Computed values

Compound	Space group	Method	Index of refraction	Birefringence δ	experiment
Sr3WO6	R-3	r²SCANh, of the electrons alone, at long wavelengths	1.867	0.035	-
tetragonal Mg2GeO4	P4_122, tetragonal	HSE06, of the electrons alone, at long wavelengths	1.749	0.007	Mg2GeO4 (spinel, Fd-3m): refractive index = 1.768 (at 589 nm)
monoclinic La2Si2O7	P2_1/c, monoclinic	HSE06, of the electrons alone, at long wavelengths	1.818	0.038	La2Si2O7 (phase not stated): refractive index = 1.752 (at 589 nm, least principal value)
beta-HfB2O5	-	r²SCAN, of the electrons alone, at long wavelengths	1.945	0.027	-
GdLuGaAlO6	P-1	HSE06, of the electrons alone, at long wavelengths	1.980	0.028	-
tetragonal BaMn2P2	I4/mmm, tetragonal	HSE06, on the structure from r²SCAN, of the electrons alone, at long wavelengths	3.133	0.193	-
triclinic KHg4Ga5S12	P1, triclinic	r²SCAN, of the electrons alone, at long wavelengths	2.429	0.023	-